Within r2SCAN+rVV10, Ge3MoSe6 (space group P-1) is found to have an average volume per atom of 25.4 Å3/atom.

Within r2SCAN+rVV10, Zn₂HgO₃ (space group Cc, no. 9) is found to have an average volume per atom of 13.1 Å3/atom.

ReIrB2 (space group P-6m2) (no spin) was studied in r²SCAN, where its ΔEf equals -0.26 eV per atom.

Within r2SCAN+rVV10, PAt3O4 (space group Fdd2) is found to have a ΔEf of -1.03 eV per atom.

Pt₄PdMn₅ (space group C2/m, no. 12) was studied in r²SCAN, where its theoretical density equals 13.13 g/cc, its energy relative to the most stable decomposition products equals 3 meV atom⁻¹, its E_coh per atom equals 5.02 eV per atom and its N(EF) equals 0.09 per eV per atom.

Mn₂PN₃ (space group Cmc2₁, no. 36) was studied in r²SCAN, where its bulk modulus equals 164 GPa.

Within r²SCAN, SnFe₃Si (space group Pm, no. 6) is found to have a theoretical density of 6.55 g/cc, an energy relative to the most stable decomposition products of 44 meV atom⁻¹, an E_coh per atom of 4.51 eV per atom and a N(EF) of 0.39 per eV per atom.

Within RPBE against the same mixture relaxed again, Cr2CoGa (space group P-3m1) (compare: mixture) is found to have an energy above the competing-phase mixture (RPBE) of 33 meV atom⁻¹.

Mn₂Mg₂C₃ (space group C2/m, no. 12) was studied in r²SCAN, where its net magnetic moment μ equals 0.00 μB per atom.

Ti3NbAs5 (space group P-62m) was studied in r2SCAN+rVV10, where its ΔEf equals -0.67 eV per atom.

Within r²SCAN, Pt8CrO4(SO4)7 (space group P-4) is found to have a net magnetic moment μ of 0.00 μB per atom.

Within r2SCAN+U, TiHf₂O₅ (space group P-1, no. 2) is found to have an average volume per atom of 12.0 Å3/atom.